Calculated properties

Crystal, Space group, System, Theory, Remark, Result, observed
tetragonal OsV2, I4/mmm, -, r2SCAN+rVV10, -, magnetic moment 0.00 Bohr magnetons per atom, -
tetragonal MgAgCs2F6, P4/mmm, -, r2SCAN, -, V/N 16.1 Å³/atom, -
tetragonal CdSrSbH, P4/nmm, -, r2SCAN, -, crystallographic density Dx 5.74 g/cm³; signed distance to the hull of all other phases (positive above) 15 meV per atom; cohesive energy (E_coh) 2.60 eV atom⁻¹, -
hexagonal Zn5La, P6/mmm, -, PBE, -, rigidity modulus 34.9 GPa; elastic modulus (E) 90 GPa, -
LiFe2F6, P321, -, r2SCAN+U, -, crystallographic density Dx 3.77 g/cm³, -
hexagonal VBiO4, P6422, -, PBE, -, crystallographic density Dx 5.15 g/cm³; cohesive energy (E_coh) 5.30 eV atom⁻¹, "VBiO4 (pucherite, Pbcn): density 6.63 g/cm³ (calculated from unit cell, X-ray)"
tetragonal ZnSiN2, I-42d, -, PBE, -, bulk modulus K 196 GPa, -
monoclinic NaP, P21/c, -, r2SCAN, -, E_form -0.51 eV atom⁻¹, -
triclinic Sr2C4O4N4, P1, -, r2SCAN+rVV10, -, E_form -1.34 eV atom⁻¹, -
tetragonal Ca4SbPO, I4mm, -, "diffusion Monte Carlo on cohesion (with LDA's fixed nodes, against r2SCAN+rVV10)", -, diffusion Monte Carlo correction to the cohesive energy -0.36 eV atom⁻¹, -
trigonal Ti3NiS6, P-31c, -, r2SCAN, -, largest site-resolved magnetic moment 0.93 μ_B; saturation magnetic polarisation Js 0.02 T; Fermi-level spin polarization magnitude 57 %; energy of the lowest non-ferromagnetic order relative to the ferromagnetic state 20 meV per magnetic atom, -
tetragonal Rb3SiF7, P4/mbm, -, PBE0, -, magnetic moment 0.00 Bohr magnetons per atom, -
monoclinic AgLiF4, C2/m, no spin, r2SCAN, -, crystallographic density Dx 4.32 g/cm³; cohesive energy (E_coh) 3.21 eV atom⁻¹, -
CuNiCr4S8, F-43m, -, HSE06, -, Heyd–Scuseria–Ernzerhof (HSE06) energy gap Eg 0.00 eV, -
quadruple perovskite Cr4Mn3LaO12, -, -, PBE, -, largest site-resolved magnetic moment 3.19 μ_B; saturation magnetic polarisation Js 0.00 T; energy of the lowest non-ferromagnetic order relative to the ferromagnetic state -51 meV per magnetic atom, -
hexagonal Na2O2, P-62m, -, r2SCAN+rVV10, -, E_form -1.24 eV atom⁻¹, "formation enthalpy -510.9 kJ/mol, or -1.324 eV/atom (298 K)"
tetragonal Ni3Ba2O5, I-4m2, -, a study of an altermagnet's splitting in HSE06 (with r2SCAN's k-mesh correction), -, mean AM spin splitting at the HSE06 level 0.040 eV, -
rhombohedral CoMgF6, R-3, -, r2SCAN+U, -, V/N 11.2 Å³/atom, -
monoclinic Bi2Li8O7, Cm, -, HSE06, -, computed electronic band gap 3.93 eV, -
cubic ScLiRb2F6, Fm-3m, -, r2SCAN0, -, computed electronic band gap 10.77 eV, -
barite-type BeBaF4, -, -, PBE0, -, computed electronic band gap 10.70 eV, -
orthorhombic ordered Sn0.5Ge0.5Te, Pmn21, -, rev-vdW-DF2, -, crystallographic density Dx 6.16 g/cm³; signed distance to the hull of all other phases (positive above) 47 meV per atom; electronic DOS g(EF) 0.01 per eV per atom, -
rhombohedral MnCl, R-3m, -, PBE0, -, computed minimum vertical gap between the valence and conduction bands 3.18 eV; crystallographic density Dx 3.10 g/cm³, -
Rb3Sc2CrO6, R-3m, -, PBEsol, the magnetic order is undecided, magnetic moment 0.25 Bohr magnetons per atom, -
Fe2IrPd, I4/mmm, -, r2SCAN, -, largest site-resolved magnetic moment 3.36 μ_B; saturation magnetic polarisation Js 0.00 T; Fermi-level spin polarization magnitude 0.0 %; energy of the lowest non-ferromagnetic order relative to the ferromagnetic state -125 meV per magnetic atom, -
trigonal GaTeCl, P3m1, -, r2SCAN+rVV10, -, crystallographic density Dx 4.21 g/cm³; signed distance to the hull of all other phases (positive above) 32 meV per atom; cohesive energy (E_coh) 3.13 eV atom⁻¹, GaTeCl (phase not stated): density 4.17 g/cm³
rhombohedral RbYC2O6, R-3m, -, r2SCAN, -, V/N 14.7 Å³/atom, -
rhombohedral Lu2GeBr2, R-3m, -, r2SCAN+rVV10, -, magnetic moment 0.00 Bohr magnetons per atom, -
orthorhombic MnBrCl, Pmn21, -, r2SCAN+U+rVV10, -, largest altermagnetic band splitting 0.26 eV; mean altermagnetic band splitting 0.059 eV; energy by which the lowest altermagnetic ordering is favored over its best non-AM competitor 12.3 meV per magnetic atom, -
orthorhombic ordered Cs0.75Li0.25Pb, Pmmn, -, r2SCAN, -, E_form -0.39 eV atom⁻¹, -
triclinic Ag2NaF6, P1, -, HSE06, -, E_form -1.45 eV atom⁻¹, -
cubic VBeRbO4, F-43m, -, r2SCAN, -, E_form -2.68 eV atom⁻¹, -